Calculated properties

1. Zr3Ti3GeSi2 (space group P-62m): MS-B86bl mean density of states in a window of roughly ±0.4 eV centred on EF 0.704 states/eV per atom